Q: What does AMSET without the carriers' screening of phonons (r²SCAN's bands fitted to HSE06's, with spin-orbit coupling) give for SrPb2SnTe4 [#166] (temperature: 900, bands: hse06, carriers: holes, doping: 19)?
A: The Seebeck coefficient calculated with AMSET at 900 K and a hole concentration of 10¹⁹ cm⁻³ is 345 μV K⁻¹, the maximum p-type power factor at 900 K from AMSET is 3.1 μW/(cm K²), the doping-optimised p-type AMSET power factor along the most favourable axis at 900 K is 3.8 μW/(cm K²), the thermoelectric power factor (PF) anisotropy ratio, best/worst axis, with hole doping optimized for the best axis (AMSET, T = 900 K) is 1.3 and the peak p-type ZT at 900 K with an assumed lattice thermal conductivity is 0.22.

Task: estimate the AMSET without the carriers' screening of phonons (r²SCAN's bands fitted to HSE06's, with spin-orbit coupling) result for ZrGe2O6 [#136] (temperature: 900, bands: hse06, carriers: holes, doping: 19).
Answer: Seebeck coefficient calculated with AMSET at 900 K and a hole concentration of 10¹⁹ cm⁻³ 483 μV K⁻¹, maximum p-type power factor at 900 K from AMSET 2.0 μW/(cm K²), doping-optimised p-type AMSET power factor along the most favourable axis at 900 K 2.0 μW/(cm K²), thermoelectric power factor (PF) anisotropy ratio, best/worst axis, with hole doping optimized for the best axis (AMSET, T = 900 K) 1.1 and peak p-type ZT at 900 K with an assumed lattice thermal conductivity 0.16

Q: What does AMSET without the carriers' screening of phonons (r²SCAN's bands fitted to HSE06's, without spin-orbit coupling) give for LaAgOS [#129] (temperature: 900, bands: hse06, carriers: holes, doping: 19)?
A: The Seebeck coefficient calculated with AMSET at 900 K and a hole concentration of 10¹⁹ cm⁻³ is 498 μV K⁻¹, the maximum p-type power factor at 900 K from AMSET is 4.4 μW/(cm K²), the doping-optimised p-type AMSET power factor along the most favourable axis at 900 K is 6.0 μW/(cm K²), the thermoelectric power factor (PF) anisotropy ratio, best/worst axis, with hole doping optimized for the best axis (AMSET, T = 900 K) is 4.5 and the peak p-type ZT at 900 K with an assumed lattice thermal conductivity is 0.32.

Q: What does AMSET without the carriers' screening of phonons (r²SCAN's bands fitted to HSE06's, with spin-orbit coupling) give for Zn3In2Te6 [#5] (temperature: 900, bands: hse06, carriers: holes, doping: 19)?
A: The Seebeck coefficient calculated with AMSET at 900 K and a hole concentration of 10¹⁹ cm⁻³ is 422 μV K⁻¹, the maximum p-type power factor at 900 K from AMSET is 13.7 μW/(cm K²), the doping-optimised p-type AMSET power factor along the most favourable axis at 900 K is 15.7 μW/(cm K²), the thermoelectric power factor (PF) anisotropy ratio, best/worst axis, with hole doping optimized for the best axis (AMSET, T = 900 K) is 1.3 and the peak p-type ZT at 900 K with an assumed lattice thermal conductivity is 0.79.

Q: What does AMSET without the carriers' screening of phonons (r²SCAN's bands fitted to HSE06's, with spin-orbit coupling) give for Zn2PbSiAs4 [#82] (temperature: 900, bands: hse06, carriers: holes, doping: 19)?
A: The Seebeck coefficient calculated with AMSET at 900 K and a hole concentration of 10¹⁹ cm⁻³ is 395 μV K⁻¹, the maximum p-type power factor at 900 K from AMSET is 56.0 μW/(cm K²), the doping-optimised p-type AMSET power factor along the most favourable axis at 900 K is 56.9 μW/(cm K²), the thermoelectric power factor (PF) anisotropy ratio, best/worst axis, with hole doping optimized for the best axis (AMSET, T = 900 K) is 1.0 and the peak p-type ZT at 900 K with an assumed lattice thermal conductivity is 1.74.